[r2SCAN meta-GGA] Li4FeAs2 (space group Pma2): density-of-states mass of the electrons = 5.30 mₑ, electron mass in the lightest direction = 2.12 mₑ, electron mass in the heaviest direction = 7.89 mₑ, electrons' distance to the next band at their edge = 0.12 eV, density-of-states mass of the holes = 1.48 mₑ, hole mass in the lightest direction = 0.54 mₑ
[r2SCAN+D4] HfGeTe4 (space group Cmc21, no. 36): density-of-states mass of the electrons = 0.70 mₑ, electrons' least distance to the next band, among the states near their edge = 0.00 eV, electron mass in the lightest direction = 0.34 mₑ, electron mass in the heaviest direction = 0.61 mₑ, electrons' distance to the next band at their edge = 0.00 eV, density-of-states mass of the holes = 0.52 mₑ
[r2SCAN+rVV10] RbScZnPo3 (space group Cmcm, no. 63): density-of-states mass of the electrons = 0.90 mₑ, electron mass in the lightest direction = 0.30 mₑ, electron mass in the heaviest direction = 1.92 mₑ, electrons' distance to the next band at their edge = 0.20 eV, density-of-states mass of the holes = 0.47 mₑ, hole mass in the lightest direction = 0.11 mₑ
[r2SCAN+D4] GeSiAsH (space group Pnma, no. 62): density-of-states mass of the electrons = 0.76 mₑ, electrons' least distance to the next band, among the states near their edge = 0.00 eV, electron mass in the lightest direction = 0.15 mₑ, electron mass in the heaviest direction = 1.04 mₑ, electrons' distance to the next band at their edge = 0.00 eV, density-of-states mass of the holes = 0.78 mₑ